Calculated properties

Compound  Symmetry  System  Method  z_max − z_min of the non-H nuclei in the slab [Å]  Minimum interatomic distance excluding H atoms [Å]
SiGe (11-20)  R-3m  H-terminated 9.9 Å slab  PBE  7.889  2.353